| Formula | System | Theory | Remark | Result |
|---|---|---|---|---|
| the gas-phase protolysis BBr(OH)2 + H2O → B(OH)3 + HBr | - | PBE0-D3(BJ)//ωB97X-D3(BJ) | - | enthalpy change from reactants to products at 298 K -47.9 kJ mol⁻¹ |
| gas-phase ligand exchange Cu(P(CH3)3)(acac) + Al(CH3)3 → Cu(P(CH3)3)(CH3) + Al(acac)(CH3)2 | acac: acetylacetonate | ωB97M-V//ωB97X-D3(BJ) | not checked against measurements | enthalpy change from reactants to products at 298 K -114.2 kJ mol⁻¹; Δ$_{r}$G(100 °C, 1 bar) -107.5 kJ mol⁻¹; Δ$_{r}$G(200 °C, 1 bar) -106.3 kJ mol⁻¹; Δ$_{r}$G(300 °C, 1 bar) -105.2 kJ mol⁻¹; Δ$_{r}$G(400 °C, 1 bar) -104.2 kJ mol⁻¹ |
| gas-phase silylation Ni(EtCp)2 + SiH4 → Ni(EtCp)(SiH3) + EtCpH | EtCpH: 1-ethylcyclopentadiene | r²SCAN-D4//ωB97X-D3(BJ) | not checked against measurements | enthalpy change from reactants to products at 298 K 142.2 kJ mol⁻¹ |
| the gas-phase ligand exchange GeH4 + Al(N(CH3)2)3 → GeH3N(CH3)2 + AlH(N(CH3)2)2 | - | PW6B95-D3(BJ)//ωB97X-D3(BJ) | not checked against measurements | enthalpy change from reactants to products at 298 K 80.0 kJ mol⁻¹ |
| gas-phase silylation Ni(tmeda)Cl2 + SiH2Cl2 → Ni(SiHCl2)(tmeda)Cl + HCl | tmeda: tetramethylethylenediamine | r²SCAN-D4//ωB97X-D3(BJ) | not checked against measurements | enthalpy change from reactants to products at 298 K 72.6 kJ mol⁻¹ |
| protolytic elimination of HCl from WO$_{2}$Cl$_{2}$ + CH$_{3}$CH$_{2}$OH to form WO$_{2}$(CH$_{3}$CH$_{2}$O)Cl in the gas phase | - | CCSD(T)//ωB97X-D3(BJ) | the same calculation in ωB97M-V missed its lab check on transition metals' reaction enthalpies | enthalpy change from reactants to products at 298 K -7.4 kJ mol⁻¹ |
| the gas-phase silylation Ta(N(CH3)2)5 + Si2H6 → Ta(N(CH3)2)4(SiH3) + SiH3N(CH3)2 | - | r²SCAN-D4//ωB97X-D3(BJ) | not checked against measurements | enthalpy change from reactants to products at 298 K 21.9 kJ mol⁻¹ |
| protolytic elimination of HF from HfCl$_{3}$F + HCl to form HfCl$_{4}$ in the gas phase | - | r²SCAN-D4//ωB97X-D3(BJ) | the same calculation in ωB97M-V missed its lab check on transition metals' reaction enthalpies | enthalpy change from reactants to products at 298 K 26.5 kJ mol⁻¹ |